{"formula": "LiCaHSnO4", "sg": "P21", "xc": "MACE-MPA-0+D3(BJ) (machine-learned potential)", "shear modulus (Hill average) [GPa]": 38.38, "Young's modulus (Hill average) [GPa]": 97.97}
{"formula": "Ge3Si3N8", "sg": "C2", "case": "+1% biaxial strain in the (010) plane", "xc": "HSE06@PBE", "calculated band gap [eV]": 4.11}